Simulation summary

InBr (Cmcm) was studied in r²SCAN+rVV10, where its density equals 5.20 g/cm³, its energy above competing phases equals -19 meV/atom and its cohesive energy equals 2.81 eV/atom. As measured, it has a density of 4.96 g/cm³ (orthorhombic).
Re4P (P63/mmc) was studied in PBE, where its density equals 17.86 g/cm³, its energy above competing phases equals 98 meV/atom, its cohesive energy equals 7.05 eV/atom and its states at Fermi level equals 0.73 per eV per atom.